Calculated properties

the dissociation of adsorbed MoO2I2 into adsorbed MoOI2 and O on I-precovered Mo(321) (5.4 I atoms per nm²) (lateral cell area: 1.11 nm²) was studied in harmonic transition-state theory on optB88-vdW//rev-vdW-DF2 (remark: the same calculation in rev-vdW-DF2 missed its lab check on clean surfaces' barriers; the barrier may be far too high, as the path may not begin at the reactant's lowest pose; may be too fast, as any rise to the separated fragments isn't counted), where its log10 of the reaction probability per collision from the gas (300 °C, if the layer doesn't block it) equals 0.0. Within harmonic transition-state theory on optB88-vdW//rev-vdW-DF2, chd* → cyclo[CH2CHCHCHCHCH]* + H* on Ru(0001) with 5.9 Cl nm⁻² preadsorbed (1.02 nm² cell, chd: 1,3-cyclohexadiene) (remark: the same calculation in rev-vdW-DF2 missed its lab check on clean surfaces' barriers; any barrier to entering the layer is left out) is found to have a log10 of the reaction probability per collision from the gas (300 °C, if the layer doesn't block it) of 0.0.